Calculations on monoclinic Mn₂TeS₆ (#12) (at 300 K) with r²SCAN+rVV10 yield a median phonon group velocity (heat-carrying modes, minimum-κ direction) of 1.7 km/s and a median relaxation time of heat-carrying phonons along the lowest-κ direction of 43 ps.

With r²SCAN, we obtain for SrMo2O4(AsO4)2 (P21/c) (at 300 K) a median phonon group velocity (heat-carrying modes, minimum-κ direction) of 1.4 km/s and a median relaxation time of heat-carrying phonons along the lowest-κ direction of 4.2 ps.

With r²SCAN+U+rVV10, we obtain for CdI2-type VCl2 (P-3m1) (at 600 K) a median group velocity v_g of the heat carriers in the direction of maximum thermal conductivity of 2.3 km/s and a τ_median of heat carriers along the axis of largest κ of 4.4 ps.

Calculations on D022 NbAl₃ (at 300 K) with r²SCAN yield a median group velocity v_g of the heat carriers in the direction of maximum thermal conductivity of 2.8 km/s and a τ_median of heat carriers along the axis of largest κ of 11 ps.